Pt5S3Se6Te in P3m1, neutral Se-on-S antisite (site 3 of 3), 45-atom cell, from the pure elements; PET-OMAD-S (machine-learned potential) (remark: doubtful: it includes the strain energy of another functional's geometry); energy of formation: -0.08 eV
AgZnPSO3 in P1, triclinic; HSE06; V/N: 16.4 Å³/atom
ZrPdSi in Pnma, orthorhombic, gallium-for-silicon substitution, substituted fraction x = 1/8; PBEsol; calculated highest occupied to lowest unoccupied eigenvalue gap: 0.000 eV
CdHg2ZnTe4 in P-42m, tetragonal, indium-for-zinc substitution, substituted fraction x = 1/4; r2SCAN (remark: doubtful); substitutional energy: 0.50 eV
NbW3S2Se6 in Imm2, orthorhombic; r2SCAN; D(E) averaged from about 0.4 eV below to about 0.4 eV above EF: 0.327 states/eV per atom
Ca2Zn7Al in P-4m2, tetragonal, neutral calcium-site vacancy, 30-atom cell, chemical potentials of the pure elements; LDA (remark: doubtful: it includes the strain energy of another functional's geometry); energy of formation: 3.33 eV
MoCo3Si5 in I-4m2, tetragonal, nickel-for-cobalt substitution (next to 8 Si), substituted fraction x = 1/12; r2SCAN+rVV10; D(E) averaged from about 0.4 eV below to about 0.4 eV above EF: 0.244 states/eV per atom
Ba8Ca in I4/mmm, tetragonal; r2SCAN+SOC; D(E) averaged from about 0.2 eV below to about 0.2 eV above EF: 1.482 states/eV per atom